r²SCAN run on CuMg14AlO16 (Pmmm) finished: D_calc = 3.84 g/cm^3, energy above the lowest-energy combination of other phases = 55 meV atom⁻¹, E_coh per atom = 5.24 eV/atom
r2SCAN+rVV10 run on BaCu (P6₃/mmc) finished: net magnetic moment μ = 0.00 μB per atom
GGA-PBEsol run on C₅Sc₃Ti₃ (Cm), (131) slab finished: surface energy per unit area = 1.63 J/m2
r²SCAN run on Be3WN4 (Pnma) finished: computed band gap = 3.25 eV
r²SCAN run on Al₂Au₂InSn (Cmc2₁) finished: computed band gap = 0.00 eV
r²SCAN run on AlBr₆LiNi (R3), neutral V_Al center, Al-rich growth conditions finished: defect formation enthalpy ΔH_f = 7.00 eV
HSE06 run on Cs₃GeTe₃ (C2/c) finished: computed band gap = 1.92 eV
r²SCAN run on Hf₃KN₅Ti (R3m) finished: heat of formation = -1.70 eV/atom